First-principles data

compound	symmetry	functional	result
CsSb(AsO4)2	P-3	r²SCAN	Cs 5p orbital occupancy per atom 6.0; band center ε_5p − E_VBM of occupied Cs states -5.08 eV; Sb 5s orbital occupancy per atom 0.7; band center ε_5s − E_VBM of occupied Sb states -9.11 eV; Sb 5p orbital occupancy per atom 1.1; band center ε_5p − E_VBM of occupied Sb states -5.79 eV
La2Zn3Ge4	Cmce	r²SCAN	La 5d orbital occupancy per atom 2.4; lanthanum 5d band centre (filled states only, Fermi level at zero) -2.73 eV; La 4f orbital occupancy per atom 0.2; lanthanum 4f band centre (filled states only, Fermi level at zero) -1.47 eV; Zn 3d orbital occupancy per atom 9.9; zinc 3d band centre (filled states only, Fermi level at zero) -7.43 eV
K2Ag4Se3	C2/m	r²SCAN	K 3p orbital occupancy per atom 6.0; band center ε_3p − E_VBM of occupied K states -14.20 eV; Ag 4d orbital occupancy per atom 9.8; band center ε_4d − E_VBM of occupied Ag states -4.18 eV; Se 4p orbital occupancy per atom 5.0; band center ε_4p − E_VBM of occupied Se states -2.58 eV
Tl3Bi2MnSe6	C2/m	r2SCAN+rVV10	Mn 3d orbital occupancy per atom 5.3; manganese 3d band centre (filled states only, Fermi level at zero) -3.14 eV; Se 4p orbital occupancy per atom 4.6; selenium 4p band centre (filled states only, Fermi level at zero) -2.52 eV